{"compound": "Mo(110) with a terrace F coverage of 3.6 nm⁻²", "system": "etch step *MoF + *F → MoF2(g) (the Mo is an adatom, and takes F from the terrace), 1.12 nm² cell", "method": "r²SCAN+rVV10", "remark": "not checked against measurements; a higher saddle may lie on the way; the open-shell product is less sure", "maximum energy climb along the path through desorption, from any state to a later one [eV]": 5.09}
{"compound": "perovskite polymorph of CaTiO3", "system": "(001) film at -1% biaxial strain, space group Pm", "method": "PBEsol", "remark": "not checked against measurements", "ΔE_strain relative to the unstrained structure [meV per formula unit]": 10.9, "average in-plane stress σ_avg (> 0 for tension) [GPa]": -3.3}
{"compound": "gas-phase dissociative ionization e⁻ + GaH2(NEt2) → GaH(NEt2) + H⁺ + 2 e⁻", "method": "PBE0-D3(BJ)//ωB97X-D3(BJ)", "remark": "not checked against measurements", "thermochemical threshold Eth(0 K) [eV]": 16.96}
{"compound": "cubic NbC (columbium carbide)", "space_group": "Fm-3m", "system": "Cu substituting for Nb", "method": "r2SCAN", "QTAIM atomic charge q(Cu) [e]": 0.66, "Cu magnetic moment [Bohr magnetons]": 0.0, "trace of the relaxation volume tensor [Å³]": -0.8, "closest Cu-C contact [Å]": 2.10}
{"compound": "the gas-phase protolysis NbF5 + (CH3)2NNH2 → Nb(CH3N(CH3)NH)F4 + HF", "method": "PBE0-D3(BJ)//ωB97X-D3(BJ)", "remark": "the same calculation in ωB97M-V missed its lab check on activation energies; the saddle lies below the separated products", "H(TS) − H(separated reactants) at 298 K on the singlet (S = 0) surface [kJ/mol]": -7.0}
{"compound": "insertion GeCl4(g) + SiF2(g) → GeCl3SiClF2(g)", "method": "transition-state theory with Eckart tunneling on r²SCAN-D4//ωB97X-D3(BJ)", "remark": "the same calculation in ωB97M-V missed its lab check on rates; may be far slower at low pressure", "log₁₀[k∞(100 °C)/(cm³ molec⁻¹ s⁻¹)]": -18.4, "log₁₀[k∞(200 °C)/(cm³ molec⁻¹ s⁻¹)]": -17.5, "log₁₀[k∞(300 °C)/(cm³ molec⁻¹ s⁻¹)]": -16.9, "log₁₀[k∞(400 °C)/(cm³ molec⁻¹ s⁻¹)]": -16.4}
{"compound": "(001) face of bare monoclinic HfO2", "system": "ordered monolayer of the carboxylic acid C12H24O2 (R-COOH → RCOO* + H*, R = undecyl, H* on a surface anion)", "method": "BEEF-vdW on rev-vdW-DF2 geometries", "remark": "this kind of calculation missed its lab check; at one density or more, includes a rearrangement of the surface", "surface coverage giving the lowest energy per molecule, out of 2.53 and 3.79 [molecules/nm²]": 2.53}
{"compound": "amorphous Al2O3 with 7.2 OH/nm²", "system": "reaction MoCl5 → MoCl4* + Cl* at a full inhibitor layer of benzotriazole (bound by benzotriazole + OH* → C6H4N3* + H2O; 3.6 per nm²), 1.11 nm² cell", "method": "rev-vdW-DF2//r²SCAN+rVV10", "remark": "not checked against measurements; a structure isn't fully relaxed; one patch of a glass that a learned potential made; the slab has a lower form; the top may be a constrained point on the way into the layer", "ETS relative to the separated reactants [eV]": 2.99, "ΔETS = ETS(with inhibitor) − ETS(without inhibitor), best site on each surface [eV]": 4.41}